Simulation summary

Crystal  Symmetry  Functional  Result
Y<sub>3</sub>Cu<sub>3</sub>Sb<sub>4</sub>  I-43d, no. 220  r²SCAN+rVV10  calculated density 7.26 g/cc; energy above the convex hull of competing phases 1 meV/atom; energy of cohesion 4.51 eV per atom
ytterbium(II) bromide (YbBr<sub>2</sub>)  Pnma, no. 62  DD-r²SCANH with spin-orbit coupling  calculated band gap 3.33 eV